Relaxed structures from a DFT study of these cases:
- an O vacancy with added F near the interface of amorphous ZrO2 on amorphous Al2O3
- an O vacancy near the interface of amorphous ZrO2 on amorphous Al2O3

They can include metastable forms and reference structures, such as a clean host or a free molecule. Learned potentials proposed many of the starting structures, and made any amorphous part.

A periodic cell (Al52FO157Zr40, charge +3), relaxed in r2SCAN:
250
Lattice="11 0 0 0 11 0 0 0 23.5601" pbc="T T T"
O 0.734 4.489 0.142
Al 3.325 7.133 0.142
Zr 0.06 6.537 0.248
Zr 4.654 2.254 0.42
Zr 1.134 9.47 0.406
O 9.624 3.091 0.512
O 7.087 7.193 0.53
O 2.337 0.141 0.578
O 3.782 5.391 0.557
Zr 8.146 1.772 0.825
O 10.079 8.259 1.087
Zr 8.023 8.883 1.066
Zr 4.489 9.991 1.067
O 1.687 7.559 1.322
O 8.622 10.905 1.372
O 4.404 7.771 1.46
O 0.876 1.935 1.646
O 7.47 4.94 1.608
O 6.324 9.821 1.783
Zr 5.386 5.782 1.904
O 4.342 1.072 1.996
O 5.032 3.655 2
O 10.233 5.826 2.115
Zr 0.017 3.766 2.173
O 0.753 9.835 2.404
O 6.973 1.591 2.581
O 3.333 9.863 2.74
Zr 2.099 0.598 2.767
O 1.639 4.327 3.05
Zr 10.641 8.095 3.078
O 8.496 8.938 3.124
Zr 2.989 7.923 3.286
Zr 8.322 5.329 3.407
O 3.956 6.136 3.393
O 6.676 6.696 3.37
Zr 7.43 10.762 3.476
Zr 5.202 2.366 3.579
O 9.507 3.588 3.585
O 1.24 7.084 3.942
O 3.33 1.568 4.143
O 9.09 0.753 4.165
O 6.945 3.916 4.213
O 9.395 6.96 4.397
O 0.985 0.785 4.46
O 6.032 9.537 4.459
Zr 2.663 4.988 4.603
O 4.402 3.89 4.687
Zr 7.46 7.936 4.874
Zr 8.352 2.499 5.015
O 10.878 8.987 4.981
O 6.492 1.409 5.137
O 3.426 8.348 5.218
Zr 10.412 10.875 5.499
O 1.794 3.406 5.636
O 8.434 9.718 5.609
O 7.511 5.972 5.697
Zr 2.344 1.435 5.978
Zr 5.815 4.74 5.971
Zr 10.894 7.147 6.053
O 1.584 5.915 6.158
Zr 4.78 9.44 6.164
O 4.157 0.422 6.312
O 10.031 1.987 6.269
O 10.169 5.176 6.28
O 4.143 5.888 6.45
O 7.678 3.452 6.713
O 6.511 8.314 6.669
O 1.311 10.88 6.758
O 4.84 3.252 7.181
Zr 0.716 4.145 7.2
Zr 5.772 1.438 7.418
O 1.101 8.108 7.427
Zr 8.466 5.254 7.524
O 7.788 0.825 7.641
Zr 2.873 6.92 7.639
O 9.356 7.342 7.632
Zr 7.817 9.715 7.566
O 9.925 10.478 7.557
O 1.543 2.343 7.908
O 5.827 10.373 7.935
O 6.394 5.307 7.96
O 3.763 8.749 7.99
Zr 9.552 1.641 8.24
O 9.982 3.766 8.429
Zr 0.736 9.888 8.407
O 1.504 5.502 8.543
O 3.973 1.033 8.861
Zr 5.062 4.241 9.012
O 6.159 2.441 9.224
O 4.053 6.088 9.448
O 0.003 0.776 9.511
O 8.388 9.314 9.491
Zr 4.311 10.064 9.541
O 8.537 5.614 9.554
O 3.178 3.666 9.75
Zr 2.201 1.808 9.774
O 2.178 10.441 9.818
Zr 9.442 7.465 9.872
O 0.05 8.721 9.999
O 8.905 2.189 10.115
O 5.768 8.512 10.193
O 2.251 7.433 10.356
Zr 2.1 5.348 10.466
O 0.805 3.729 10.624
Zr 9.553 4.098 10.595
O 5.821 10.98 10.679
Zr 5.611 1.916 11.112
O 5.525 4.068 11.066
O 10.594 6.064 11.072
Zr 4.448 7.299 11.11
Zr 7.282 9.639 11.184
Zr 10.14 0.917 11.436
O 3.678 1.616 11.426
Zr 1.531 9.043 11.495
O 3.662 9.155 11.483
O 8.431 7.843 11.576
O 1.25 1.467 11.769
O 8.188 0.374 11.943
O 8.179 4.476 12.14
O 10.898 10.146 12.233
O 10.138 2.817 12.253
Al 6.458 4.837 12.276
O 3.192 5.961 12.279
O 6.111 6.573 12.253
Al 0.851 3.22 12.354
Al 10.666 6.309 12.839
Al 2.715 1.229 12.887
O 6.448 2.134 12.952
O 0.964 7.553 12.998
Al 7.54 7.353 13.09
O 0.684 4.859 13.207
O 6.981 9.104 13.165
O 2.095 10.454 13.37
Al 8.098 1.375 13.513
O 2.183 2.913 13.54
O 9.039 6.309 13.693
Al 2.404 6.728 13.686
O 4.222 0.65 13.802
O 9.851 0.854 13.774
O 6.542 4.583 14.033
Al 0.288 10.705 13.967
Al 8.344 4.548 14.113
O 3.513 8.099 14.165
Al 5.614 1.508 14.398
Al 3.572 9.994 14.383
O 8.629 2.834 14.495
O 7.031 0.474 14.712
Al 1.519 4.104 14.817
Al 6.887 9.72 14.819
O 6.743 7.28 14.87
O 0.893 1.184 15.029
Al 10.221 2.119 15.1
O 4.412 5.737 15.139
Al 4.961 7.556 15.13
O 1.942 5.856 15.234
O 10.664 9.786 15.316
Al 5.547 4.466 15.439
O 5.194 9.46 15.372
O 10.864 3.826 15.502
O 5.272 2.691 15.69
O 8.21 9.153 15.841
O 3.113 10.776 15.93
O 8.3 5.118 15.957
O 2.401 3.179 16.14
Al 8.123 7.276 16.061
Al 2.215 1.301 16.19
O 9.817 6.959 16.418
O 9.762 1.152 16.504
Al 3.21 6.044 16.469
Al 10.097 5.016 16.649
Al 9.439 10.288 16.589
O 4.266 7.455 16.853
O 5.899 4.79 17.184
Al 4.328 10.236 17.176
Al 5.518 2.256 17.469
Al 7.653 4.439 17.519
O 5.384 0.574 17.65
O 7.29 7.208 17.651
F 1.5 7.796 17.659
Al 8.75 1.772 17.791
O 7.191 2.68 17.756
O 9.378 3.745 17.81
Al 10.652 7.552 17.829
O 8.166 0.019 17.858
O 2.564 1.49 17.89
Al 2.613 3.306 17.923
O 3.224 5.107 17.943
O 0.168 5.703 17.906
O 10.341 9.429 17.894
Al 5.596 7.606 18.043
O 5.493 9.296 18.188
O 2.949 10.025 18.352
O 4.38 3.095 18.647
Al 4.92 4.889 18.705
Al 6.791 10.382 18.762
Al 2.201 8.661 19.01
O 1.258 3.491 19.102
O 7.922 5.192 19.151
Al 2.699 0.467 19.433
O 5.287 6.519 19.355
Al 8.007 7.047 19.377
Al 10.667 10.324 19.423
O 9.348 1.942 19.457
Al 0.444 4.986 19.456
O 9.793 7.312 19.494
O 0.858 0.585 19.639
O 7.57 8.93 19.617
Al 8.907 3.749 19.721
O 0.771 9.022 19.948
O 3.143 7.899 20.214
O 6.697 0.436 20.276
O 1.147 6.33 20.313
Al 0.953 2.21 20.355
O 2.715 1.942 20.492
O 5.379 4.4 20.45
Al 3.946 3.167 20.627
O 9.466 10.664 20.633
Al 8.291 1.214 20.719
O 10.308 4.305 20.681
Al 0.035 7.648 20.738
O 3.773 10.604 20.729
O 7.856 3.02 20.97
Al 2.775 6.343 21.107
O 7.294 7.008 21.077
Al 5.769 6.075 21.189
O 2.978 4.536 21.328
Al 7.264 8.762 21.345
Al 4.012 8.882 21.441
Al 5.29 0.284 21.453
O 5.067 2.212 21.607
O 5.686 9.381 21.745
Al 6.421 3.433 21.818
O 4.383 6.933 21.984
O 0.417 2.408 22.057
O 0.086 8.102 22.409
Al 9.519 10.602 22.393
O 8.463 1.001 22.489
O 6.48 5.058 22.538
Al 10.353 3.851 22.566
O 8.396 9.25 22.607
O 1.986 6.353 22.723
O 9.445 5.503 22.922
Al 2.501 4.539 23.142
O 3.134 8.912 23.069
O 0.077 10.97 23.089
O 5.095 0.351 23.235
O 2.767 2.763 23.406
Al 1.268 1.519 23.471
O 6.603 2.699 23.486
Al 7.784 5.664 23.554

A periodic cell (Al52FO157Zr40, charge +4, net moment 1 μB), relaxed in r2SCAN:
250
Lattice="11 0 0 0 11 0 0 0 23.5601" pbc="T T T"
O 0.746 4.497 0.123
Zr 0.051 6.519 0.27
Zr 4.645 2.272 0.426
Zr 1.143 9.482 0.38
O 2.336 0.144 0.519
O 9.639 3.076 0.519
O 3.904 5.338 0.487
O 6.952 7.138 0.53
Zr 8.128 1.792 0.795
Zr 7.908 8.824 1.018
Zr 4.428 10.008 1.024
O 9.847 8.099 1.067
O 8.512 10.897 1.382
O 1.36 7.637 1.522
O 4.332 7.732 1.469
O 0.907 1.942 1.633
O 7.47 4.917 1.592
O 6.223 9.765 1.793
Zr 5.402 5.738 1.937
O 4.281 1.065 1.994
O 5.015 3.642 2.041
O 10.214 5.723 2.118
Zr 0.02 3.755 2.196
O 0.575 9.96 2.336
O 6.935 1.619 2.564
O 3.182 9.817 2.638
Zr 2.063 0.602 2.751
Zr 10.598 8.172 2.975
O 1.631 4.369 3.082
O 8.46 8.948 3.095
Zr 2.952 7.894 3.27
Zr 7.42 10.773 3.337
Zr 8.36 5.309 3.366
O 3.917 6.107 3.395
O 6.683 6.675 3.375
Zr 5.178 2.337 3.601
O 9.507 3.549 3.605
O 1.15 7.276 4.088
O 3.349 1.464 4.189
O 6.959 3.94 4.228
O 8.979 0.733 4.272
O 9.403 6.96 4.346
O 0.954 0.823 4.453
O 6.163 9.642 4.542
Zr 2.712 4.934 4.646
O 4.409 3.846 4.737
Zr 7.488 7.91 4.844
O 10.742 9.047 5.001
Zr 8.303 2.533 5.054
O 3.53 8.42 5.12
O 6.408 1.509 5.202
Zr 10.416 0.017 5.549
O 1.772 3.376 5.639
O 7.523 5.989 5.737
O 8.68 9.504 5.669
Zr 2.343 1.437 5.995
Zr 5.829 4.751 6
Zr 10.915 7.108 5.992
O 1.59 5.881 6.153
Zr 4.846 9.422 6.196
O 10.066 2.042 6.291
O 10.156 5.195 6.294
O 4.136 5.902 6.432
O 4.139 0.433 6.453
O 6.566 8.32 6.667
O 1.316 10.875 6.731
O 7.67 3.457 6.762
O 4.862 3.27 7.216
Zr 0.691 4.131 7.197
Zr 5.838 1.461 7.393
O 1.118 8.101 7.379
O 7.847 0.809 7.553
Zr 8.454 5.296 7.566
Zr 7.884 9.684 7.602
O 9.963 10.527 7.597
Zr 2.863 6.887 7.669
O 9.353 7.342 7.698
O 1.529 2.333 7.918
O 5.892 10.373 7.942
O 6.387 5.316 7.992
O 3.805 8.715 7.974
Zr 9.562 1.662 8.275
Zr 0.763 9.87 8.401
O 9.979 3.782 8.453
O 1.5 5.474 8.544
O 4.002 1.044 8.718
Zr 5.074 4.213 9.048
O 6.15 2.39 9.257
O 0.022 0.806 9.543
O 4.059 6.057 9.457
O 8.409 9.332 9.508
Zr 4.348 10.015 9.542
O 8.527 5.617 9.599
Zr 2.13 1.839 9.803
O 3.177 3.649 9.761
O 2.218 10.461 9.765
Zr 9.468 7.457 9.885
O 0.069 8.738 9.991
O 8.885 2.183 10.125
O 5.774 8.499 10.181
O 2.271 7.427 10.324
Zr 2.1 5.343 10.477
O 0.826 3.692 10.618
Zr 9.555 4.095 10.616
O 5.832 10.973 10.635
O 5.534 4.026 11.102
O 10.628 6.049 11.068
Zr 4.449 7.277 11.113
Zr 5.669 1.891 11.17
Zr 7.282 9.634 11.195
O 3.703 1.536 11.324
Zr 10.127 0.915 11.461
Zr 1.545 9.034 11.489
O 3.675 9.151 11.454
O 8.445 7.85 11.58
O 1.261 1.456 11.786
O 8.165 0.384 11.955
O 8.191 4.465 12.155
O 6.124 6.56 12.242
O 10.917 10.143 12.239
O 10.151 2.813 12.251
Al 6.47 4.825 12.296
O 3.2 5.958 12.271
Al 0.866 3.212 12.364
Al 10.681 6.301 12.841
Al 2.757 1.236 12.854
O 6.479 2.147 13.001
O 0.982 7.551 12.982
Al 7.549 7.345 13.088
O 0.695 4.853 13.199
O 6.976 9.1 13.153
O 2.128 10.455 13.35
O 2.24 2.931 13.501
Al 8.117 1.369 13.554
O 9.056 6.31 13.69
Al 2.424 6.728 13.683
O 4.265 0.652 13.753
O 9.859 0.833 13.779
Al 0.336 10.747 13.94
Al 8.363 4.543 14.134
O 6.562 4.587 14.05
O 3.533 8.101 14.138
Al 5.632 1.496 14.429
Al 3.608 9.999 14.366
O 8.659 2.83 14.518
O 7.047 0.46 14.734
Al 1.548 4.101 14.802
Al 6.907 9.702 14.818
O 6.763 7.29 14.859
O 0.91 1.166 15.025
Al 10.251 2.104 15.12
O 4.415 5.739 15.115
Al 4.976 7.557 15.116
O 1.948 5.863 15.223
O 5.209 9.459 15.347
O 10.724 9.779 15.34
Al 5.539 4.462 15.436
O 10.896 3.822 15.508
O 5.272 2.687 15.697
O 8.269 9.149 15.794
O 3.144 10.798 15.905
O 8.325 5.134 15.958
Al 8.157 7.264 16.043
O 2.426 3.186 16.123
Al 2.228 1.314 16.174
O 9.856 6.966 16.405
O 9.777 1.136 16.516
Al 3.219 6.053 16.455
Al 9.383 10.309 16.646
Al 10.123 5.015 16.659
O 4.284 7.454 16.833
O 5.899 4.8 17.172
Al 4.317 10.254 17.182
Al 5.516 2.267 17.48
Al 7.656 4.457 17.517
O 7.315 7.211 17.626
O 5.361 0.59 17.672
F 1.493 7.8 17.669
O 8.133 0.039 17.847
Al 8.743 1.777 17.784
O 7.189 2.697 17.759
O 9.379 3.748 17.807
Al 10.643 7.559 17.846
O 2.538 1.501 17.88
Al 2.6 3.319 17.913
O 3.214 5.125 17.933
O 0.161 5.716 17.939
O 10.332 9.435 17.9
Al 5.624 7.616 18.018
O 5.482 9.303 18.161
O 2.932 10.036 18.345
O 4.36 3.107 18.633
Al 4.908 4.901 18.685
Al 6.78 10.384 18.759
Al 2.183 8.677 19.011
O 1.25 3.51 19.102
O 7.919 5.199 19.155
O 5.311 6.529 19.331
Al 2.681 0.487 19.419
O 9.354 1.936 19.45
Al 8.004 7.068 19.372
Al 10.655 10.328 19.428
Al 0.428 4.995 19.487
O 9.789 7.323 19.511
O 0.847 0.587 19.639
O 7.538 8.923 19.588
Al 8.896 3.743 19.714
O 0.76 9.027 19.964
O 3.119 7.898 20.217
O 6.691 0.432 20.28
Al 0.927 2.217 20.342
O 5.354 4.403 20.425
O 1.102 6.322 20.404
O 2.694 1.958 20.486
Al 3.921 3.184 20.618
O 9.456 10.658 20.641
Al 8.29 1.205 20.706
O 10.292 4.285 20.69
O 3.763 10.624 20.718
Al 0.005 7.671 20.769
O 7.836 2.999 20.946
Al 5.815 6.063 21.132
Al 2.747 6.354 21.122
O 7.318 7.016 21.084
O 2.954 4.557 21.337
Al 7.239 8.774 21.305
Al 5.282 0.306 21.448
Al 4.003 8.922 21.396
O 5.043 2.222 21.601
O 5.668 9.392 21.749
Al 6.406 3.424 21.789
O 4.431 6.927 21.928
O 0.408 2.4 22.055
Al 9.493 10.591 22.395
O 8.455 1.005 22.487
O 6.5 5.043 22.481
O 0.1 8.123 22.45
Al 10.351 3.849 22.567
O 8.345 9.254 22.603
O 2.062 6.41 22.821
O 9.433 5.495 22.931
Al 2.518 4.546 23.149
O 3.166 8.884 23.06
O 0.045 10.957 23.108
O 5.098 0.373 23.238
Al 1.269 1.53 23.448
O 2.767 2.772 23.403
O 6.588 2.716 23.476
Al 7.76 5.656 23.529
Al 3.583 7.081 23.551

A periodic cell (Al52FO157Zr40, charge +2, net moment 1 μB), relaxed in r2SCAN:
250
Lattice="11 0 0 0 11 0 0 0 23.5601" pbc="T T T"
Al 3.302 7.109 0.118
O 0.724 4.468 0.183
Zr 0.043 6.518 0.229
Zr 4.628 2.231 0.449
Zr 1.11 9.435 0.38
O 7.109 7.22 0.495
O 2.317 0.113 0.585
O 9.62 3.048 0.558
O 3.757 5.377 0.566
Zr 8.13 1.746 0.822
Zr 8.052 8.887 1.025
Zr 4.482 9.955 1.049
O 10.091 8.249 1.078
O 1.682 7.532 1.311
O 4.392 7.741 1.442
O 8.61 10.905 1.41
O 7.44 4.952 1.615
O 0.874 1.911 1.676
O 6.324 9.791 1.74
Zr 5.357 5.754 1.914
O 4.319 1.055 2.017
O 5.003 3.64 2.028
O 10.237 5.821 2.145
Zr 0.022 3.755 2.208
O 0.764 9.795 2.409
O 6.955 1.578 2.6
O 3.344 9.835 2.726
Zr 2.084 0.547 2.78
O 1.645 4.281 3.095
Zr 10.648 8.043 3.079
O 8.491 8.91 3.107
Zr 2.981 7.904 3.271
Zr 8.304 5.317 3.418
O 3.95 6.12 3.406
O 6.655 6.68 3.389
Zr 7.431 10.734 3.432
Zr 5.185 2.35 3.612
O 9.501 3.58 3.613
O 1.256 7.042 3.941
O 9.05 0.724 4.202
O 3.352 1.455 4.208
O 6.94 3.901 4.231
O 9.396 6.949 4.412
O 0.941 0.788 4.45
O 6.043 9.56 4.465
Zr 2.664 4.995 4.633
O 4.386 3.87 4.716
Zr 7.466 7.921 4.876
Zr 8.35 2.486 5.039
O 10.908 8.963 4.975
O 6.452 1.434 5.202
O 3.444 8.371 5.194
Zr 10.392 10.829 5.521
O 8.464 9.661 5.645
O 1.789 3.415 5.679
O 7.535 5.956 5.708
Zr 2.264 1.434 5.977
Zr 5.817 4.747 5.989
Zr 10.904 7.158 6.084
O 1.594 5.928 6.188
Zr 4.808 9.429 6.155
O 10.023 1.962 6.283
O 10.184 5.18 6.312
O 4.09 0.462 6.453
O 4.145 5.897 6.453
O 7.689 3.436 6.746
O 6.498 8.288 6.662
O 1.27 10.859 6.75
O 4.892 3.294 7.215
Zr 0.721 4.17 7.245
Zr 5.836 1.48 7.416
O 1.124 8.11 7.458
Zr 8.473 5.252 7.554
Zr 7.828 9.697 7.584
O 9.926 10.462 7.588
O 7.822 0.817 7.69
Zr 2.892 6.91 7.674
O 9.379 7.336 7.668
O 1.464 2.313 7.929
O 5.855 10.376 7.882
O 6.419 5.331 7.977
O 3.804 8.731 7.984
Zr 9.584 1.636 8.27
Zr 0.743 9.885 8.447
O 9.993 3.768 8.461
O 1.51 5.522 8.574
O 4.018 1.061 8.694
Zr 5.099 4.263 9.061
O 6.167 2.439 9.258
O 4.079 6.094 9.503
O 8.384 9.276 9.511
Zr 4.331 10.047 9.521
O 10.985 0.75 9.566
O 8.571 5.61 9.592
O 3.207 3.641 9.694
O 2.222 10.531 9.715
Zr 2.147 1.827 9.789
Zr 9.479 7.456 9.912
O 0.082 8.717 10.05
O 8.925 2.192 10.155
O 5.747 8.509 10.234
O 2.297 7.431 10.434
Zr 2.166 5.326 10.494
O 0.878 3.677 10.634
Zr 9.583 4.086 10.634
O 5.878 10.992 10.568
O 5.538 4.029 11.116
O 10.643 6.033 11.115
Zr 5.681 1.893 11.152
Zr 4.401 7.364 11.229
Zr 7.278 9.622 11.199
O 3.718 1.544 11.317
O 3.634 9.271 11.402
Zr 10.133 0.906 11.5
O 8.47 7.852 11.61
Zr 1.529 8.993 11.597
O 1.284 1.432 11.775
O 8.154 0.385 11.966
O 8.175 4.459 12.157
O 3.243 5.832 12.229
O 10.199 2.819 12.286
Al 6.453 4.846 12.312
O 6.151 6.58 12.264
O 10.897 10.13 12.283
Al 0.926 3.18 12.379
Al 2.771 1.172 12.844
Al 10.792 6.266 12.878
O 6.457 2.13 13.009
O 1.128 7.464 13.034
Al 7.581 7.346 13.11
O 0.776 4.803 13.235
O 6.996 9.101 13.188
O 2.083 10.45 13.403
O 2.281 2.866 13.54
Al 8.084 1.354 13.572
O 4.286 0.542 13.68
O 9.125 6.272 13.702
O 9.824 0.82 13.806
Al 2.679 6.586 13.778
O 3.758 8.101 13.822
Al 0.281 10.692 14.04
Al 8.362 4.537 14.088
O 6.567 4.596 14.084
Al 5.574 1.458 14.401
Al 3.55 9.938 14.402
O 8.647 2.844 14.491
O 4.312 5.806 14.706
O 7.008 0.452 14.769
Al 1.575 4.082 14.838
O 6.829 7.267 14.891
Al 6.855 9.68 14.86
Al 4.993 7.486 15.03
O 0.847 1.193 15.087
Al 10.232 2.134 15.092
Al 5.306 4.511 15.289
O 1.92 5.838 15.336
O 10.626 9.686 15.316
O 5.16 9.416 15.395
O 10.871 3.867 15.5
F 1.873 8.576 15.505
O 5.154 2.711 15.601
O 8.178 9.152 15.907
O 3.214 10.925 15.898
O 8.429 5.18 16.001
Al 8.274 7.33 16.069
Al 2.194 1.342 16.201
O 2.388 3.185 16.174
O 10.118 7.069 16.282
O 9.624 1.214 16.474
Al 10.192 5.248 16.461
Al 0.343 8.466 16.465
Al 9.385 10.364 16.55
O 4.323 7.342 16.749
Al 2.723 6.478 16.831
O 5.72 4.888 17.03
Al 4.322 10.291 17.186
Al 5.485 2.338 17.37
Al 7.446 4.723 17.418
O 7.221 2.874 17.475
O 5.364 0.657 17.645
O 7.363 7.067 17.629
O 1.522 7.537 17.635
Al 8.478 1.645 17.697
O 10.537 9.672 17.743
O 8.079 10.954 17.837
O 2.493 1.51 17.92
Al 5.634 7.583 17.95
Al 2.547 3.344 17.959
O 3.089 5.174 17.986
O 10.193 4.762 18.108
O 5.509 9.285 18.13
O 2.893 9.98 18.324
O 4.361 3.155 18.568
Al 4.788 4.956 18.632
Al 6.806 10.281 18.825
Al 2.078 8.57 18.946
O 7.797 5.072 19.106
O 9.111 2.143 19.244
O 1.264 3.582 19.211
O 5.266 6.543 19.29
Al 2.673 0.443 19.421
Al 8.038 6.99 19.425
Al 10.708 10.363 19.372
Al 0.2 4.997 19.504
O 7.594 8.855 19.621
O 0.852 0.64 19.706
Al 8.807 3.823 19.832
O 9.703 6.96 19.838
O 0.694 9.027 19.948
O 1.125 6.267 20.247
O 3.06 7.893 20.208
O 6.682 0.423 20.262
Al 1.04 2.262 20.416
O 5.338 4.418 20.41
O 2.775 1.934 20.475
O 9.455 10.82 20.521
Al 3.964 3.185 20.613
Al 8.253 1.263 20.675
Al 0.012 7.608 20.703
O 3.766 10.586 20.702
O 10.233 4.205 20.809
O 7.814 3.022 21.049
Al 2.715 6.308 21.071
O 7.221 6.94 21.087
Al 5.702 6.052 21.176
Al 7.242 8.687 21.348
Al 5.266 0.267 21.445
O 2.98 4.507 21.361
Al 3.973 8.861 21.402
O 5.066 2.212 21.608
O 5.667 9.353 21.716
Al 6.376 3.428 21.877
O 4.331 6.917 21.958
O 0.452 2.391 22.106
Al 9.524 10.625 22.283
O 0.126 8.076 22.402
O 8.449 1.001 22.465
O 8.419 9.262 22.542
Al 10.344 3.81 22.628
O 6.398 5.05 22.573
O 1.954 6.313 22.708
O 9.416 5.465 22.98
Al 2.487 4.517 23.15
O 3.119 8.895 23.057
O 0.051 10.943 23.069
O 5.067 0.336 23.227
O 2.756 2.744 23.438
Al 1.265 1.494 23.504
O 6.575 2.686 23.526
Al 7.744 5.664 23.548
